Calculated properties

HSE12 gives a Si substitutional on As in Ag2AsS4Zn (space group #82) (1/4 substitution) (remark: doubtful: the cells may differ in a second way, such as a distortion that only some of them made, so their differences needn't come from the stated change) a density of states within about 0.4 eV of the Fermi level of 0.130 states/eV per atom.
HISS gives the (100) face of FeMn2 (space group #12) (17.3 Å thick) a calculated band gap of 0.0 eV.
hybrid DFT (HSE06) gives Ag2MgSe3SnTe (space group #8) a calculated band gap of 0.9 eV.
SevenNet-0 (machine-learned potential) predicts that the (010) face of Co3Ga2Mn (space group #65) (17.8 Å thick) has a surface energy of 1.3 J/m².
r2SCAN+rVV10 gives a P substitutional on Ni in monoclinic nickel(II) tungstate (1/4 substitution) (remark: not the ground state) a substitution energy of 1.9 eV.
N12 predicts that the (110) surface of Fe4CoSi (space group P4/mmm) (7.9 Å film) has a work function of 4.6 eV.
DFT (PBEsol) predicts that Ag2SiTe3 (space group #44) has a volume of 29 Å³ per atom.
optB86b-vdW predicts that a Ru substitutional on Ti in Rh3Ti (space group #221) (1/8 substitution) has a density of states within about 0.4 eV of the Fermi level of 0.849 states/eV per atom.
DFT (PBEsol) gives the (001) face of strontium zirconium oxide (space group #15) (5.5 Å thick) a surface energy of 0.9 J/m².
DFT (r2SCAN) gives a Cu substitutional on Pd in O6PdPt2Sr (space group #65) (1/4 substitution) a net spin moment of the cell of 0.995 μB and a largest spin moment on one atom of 0.571 μB.
DFT-LDA predicts that Rh3Cu3Ni2 (space group Amm2) (remark: doubtful) has a net moment of 0.0 μB per atom.
r2SCAN-L predicts that an Al substitutional on Si (site 1 of 3) in GaPt3Si4Sr2 (space group #21) (1/12 substitution) has a density of states within about 0.4 eV of the Fermi level of 0.384 states/eV per atom.
DFT (PBEsol) predicts that a Pb substitutional on Sb in a sheet of OSbSe (1/10 substitution) (remark: doubtful) has a work function of 4.7 eV.
DFT (r2SCAN) predicts that a Br substitutional on Cl in Cl6Cs2MgMn (space group #139) (1/18 substitution) has a net spin moment of the cell of 15 μB and a largest spin moment on one atom of 4.591 μB.
DFT (r2SCAN) gives the (110) face of AgCa3Mg2 (space group #123) (10.5 Å thick) a work function of 3.0 eV.
DFT (PBEsol) gives a Ga substitutional on Cd in As2CdRb2Sr (space group #115) (1/4 substitution) a substitution energy of 0.6 eV.